- marcasite-type ruthenium ditelluride in Pnnm: r2SCAN+rVV10 density 8.63 g/cm³, energy above competing phases -413 meV/atom, cohesive energy 4.31 eV/atom; vs experiment: RuTe2 (pyrite, Pa-3): density 9.066 g/cm³
- GaNi3Mn2 in I4/mmm: r²SCAN density 8.10 g/cm³, energy above competing phases 13 meV/atom, cohesive energy 4.22 eV/atom, states at Fermi level 0.40 per eV per atom
- Bi3AsSe3 in P21/m: r2SCAN+rVV10 density 7.51 g/cm³, cohesive energy 2.96 eV/atom
- Pt2FeTi in I4/mmm: r²SCAN density 14.20 g/cm³, energy above competing phases -22 meV/atom, cohesive energy 5.94 eV/atom, states at Fermi level 0.53 per eV per atom
- Li3As4O12 in P-1: r2SCAN+rVV10 density 4.65 g/cm³, energy above competing phases 78 meV/atom, cohesive energy 4.26 eV/atom
- WBaS4 in I4_1/acd: r²SCAN density 3.93 g/cm³, energy above competing phases -8 meV/atom, cohesive energy 4.93 eV/atom
- Al3CuMn3Si in Amm2: r²SCAN density 5.32 g/cm³, energy above competing phases 50 meV/atom, cohesive energy 3.89 eV/atom, states at Fermi level 0.41 per eV per atom
- Sc4TaC4 in C2/m: r²SCAN density 5.47 g/cm³, energy above competing phases 14 meV/atom, cohesive energy 6.76 eV/atom, states at Fermi level 0.13 per eV per atom
- MgTm6S8 in Fm-3m: r²SCAN density 6.87 g/cm³, energy above competing phases 4 meV/atom, states at Fermi level 0.24 per eV per atom
- full-Heusler Ni2HfSn in Fm-3m: r²SCAN density 11.40 g/cm³, energy above competing phases 71 meV/atom, cohesive energy 5.21 eV/atom, states at Fermi level 0.47 per eV per atom; vs experiment: density 11.35 g/cm³ (AlCu2Mn type, powder, X-ray density)
- discandium trisulfide in Fddd: r2SCAN+rVV10 density 2.94 g/cm³, cohesive energy 5.75 eV/atom; vs experiment: density 2.897 g/cm³ (pycnometry), cohesive energy 5.71 eV per atom (heats of formation)
- manganese silicide in Pm-3m, without spin polarization: r²SCAN density 6.52 g/cm³, cohesive energy 4.06 eV/atom, states at Fermi level 0.898 per eV per atom; vs experiment: MnSi (cubic, P213): density 5.9 g/cm³
- AlBe3N3 in R3m: r²SCAN density 2.89 g/cm³, energy above competing phases 81 meV/atom, cohesive energy 5.44 eV/atom
- AlCo2Pr2 in C2/c: r²SCAN density 6.84 g/cm³, energy above competing phases 106 meV/atom, states at Fermi level 0.74 per eV per atom
- Ti3Cu2O in P4132: r²SCAN density 6.32 g/cm³, energy above competing phases 38 meV/atom, cohesive energy 5.14 eV/atom, states at Fermi level 0.67 per eV per atom
- Ni11Zr36N12Po in Pm: r²SCAN density 7.26 g/cm³, energy above competing phases 26 meV/atom, cohesive energy 6.29 eV/atom, states at Fermi level 0.51 per eV per atom
- SnGa2MgLi4O8 in P4_32_12: r²SCAN density 4.90 g/cm³, energy above competing phases 32 meV/atom, cohesive energy 4.70 eV/atom
- Cd2SnO4 in P4122: r²SCAN density 6.92 g/cm³, energy above competing phases -11 meV/atom, cohesive energy 3.91 eV/atom
- AlPt2NiFe2 in P2/m: r²SCAN density 12.22 g/cm³, energy above competing phases 79 meV/atom, cohesive energy 5.28 eV/atom, states at Fermi level 0.34 per eV per atom
- CoAc2Si in P6_3/mmc: r2SCAN+rVV10 density 7.66 g/cm³, energy above competing phases 71 meV/atom, cohesive energy 4.71 eV/atom, states at Fermi level 0.63 per eV per atom
- Th2N2Te in P-3m1: r²SCAN density 9.34 g/cm³, cohesive energy 6.73 eV/atom; vs experiment: Th2N2Te ((Na0.25Bi0.75)2O2Cl type, I4/mmm): density 9.44 g/cm³ (X-ray density)
- Pt2Ti4C3 in P-3m1: r²SCAN density 9.41 g/cm³, energy above competing phases 72 meV/atom, cohesive energy 6.79 eV/atom, states at Fermi level 0.32 per eV per atom
- delta1-molybdenum mononitride: GGA-PBEsol density 9.22 g/cm³, energy above competing phases 111 meV/atom, states at Fermi level 0.53 per eV per atom; vs experiment: MoN (phase not stated): density 9180 kg/m³
- ScTc4Ge2 in P42/mnm: GGA-PBEsol density 8.90 g/cm³, energy above competing phases 21 meV/atom, states at Fermi level 0.58 per eV per atom
- NbSrO3 in P-1: r²SCAN density 5.30 g/cm³, energy above competing phases 157 meV/atom, cohesive energy 6.29 eV/atom
- W3Al2Li2TeO16 in P1: r²SCAN density 6.79 g/cm³, energy above competing phases 40 meV/atom, cohesive energy 5.75 eV/atom
- V5Ag8Na2Rb3Cs2O20 in I222: r2SCAN+rVV10 density 5.27 g/cm³, energy above competing phases 27 meV/atom
- GaCa3 in Cmcm: r²SCAN density 2.34 g/cm³, energy above competing phases 27 meV/atom, cohesive energy 2.58 eV/atom, states at Fermi level 0.50 per eV per atom
- pyrochlore-type lanthanum zirconium oxide: BEEF-vdW density 5.88 g/cm³, energy above competing phases -53 meV/atom; vs experiment: density 5940 kg/m³
- Al9Ir2Cs in I4_1/amd: r²SCAN density 5.95 g/cm³, energy above competing phases 129 meV/atom, cohesive energy 4.31 eV/atom, states at Fermi level 0.33 per eV per atom
- Hf4TlTe5 in P-6m2: r2SCAN+rVV10 density 10.22 g/cm³, energy above competing phases 44 meV/atom, cohesive energy 4.90 eV/atom, states at Fermi level 0.36 per eV per atom
- MgBi4S7 in C2/m: r2SCAN+rVV10 density 6.16 g/cm³, energy above competing phases 5 meV/atom, cohesive energy 3.45 eV/atom